RPBE on r2SCAN geometries gives one impact of a neutral 5 eV Cl atom on Si(100)-2×1 fully covered by F-Si-Si-F dimers (incident along the normal, on a line that passes 1.31 Å from Si 2.5 Å below the top and 0.63 Å from Si 3.9 Å below the top, slab at 0 K, at the moment of the greatest force on the projectile) (remark: not checked against measurements; one trajectory, not a mean) a system potential energy measured from that of the unperturbed target and the free projectile of 2.69 eV. RPBE on r2SCAN geometries predicts that one impact of a neutral 6.8 eV Xe atom on bare Pt(111) (incident at 45° from the normal, on a line that passes 0.94 Å from Pt at the top and 1.90 Å from Pt at the top, slab at 0 K, at the moment of the greatest force on the projectile) (remark: not checked against measurements; one trajectory, not a mean) has a system potential energy measured from that of the unperturbed target and the free projectile of 2.42 eV. DFT (r2SCAN) predicts that one impact of a neutral 15 eV He atom on bare W(100) (incident along the normal, on a line that passes 0.19 Å from W 1.5 Å below the top and 0.21 Å from W 4.7 Å below the top, slab at 0 K, at the moment of the greatest force on the projectile) (remark: not checked against measurements; one trajectory, not a mean) has a system potential energy measured from that of the unperturbed target and the free projectile of 13.96 eV. PBEsol on r2SCAN geometries gives one impact of a neutral 50 eV Ar atom on adsorbate-free monoclinic HfO₂(1̄11) (incident along the normal, aimed at a point 0.1 Å from the middle of the widest gap between the top atoms, on a line that passes 0.30 Å from O 2.0 Å below the top and 1.78 Å from Hf 1.5 Å below the top, slab at 0 K, at the moment of the greatest force on the projectile) (remark: not checked against measurements; one trajectory, not a mean) a system potential energy measured from that of the unperturbed target and the free projectile of 20.72 eV.